Calculations on the point defect B_C in a sheet of C (carbon) (1 in 32) with RPBE (remark: doubtful) yield a total magnetization of the cell of 0.500 μB and a largest on-site spin moment of 0.045 μB.
With DFT-PBEsol, we obtain for the point defect V_Mg[0] in ordered Mg₀.₅Zn₀.₅O (C2/m) (48-atom cell) (remark: doubtful: the moment doesn't fit the electron count, so bands are partly filled on this k-mesh) a total magnetization of the cell of 0.839 μB and a largest on-site spin moment of 0.079 μB.
With DFT-PBE, we obtain for a neutral Si vacancy in alpha-quartz SiO2 (P3121) (27-atom cell) a total magnetization of the cell of 4 μB and a largest on-site spin moment of 0.744 μB.
Calculations on the point defect V_Sn[0] (site 1 of 3) in ordered Sn₀.₃₇₅Ge₀.₆₂₅ (P3m1) (32-atom cell) with DFT-PBEsol (remark: doubtful) yield a total magnetization of the cell of 0.000 μB.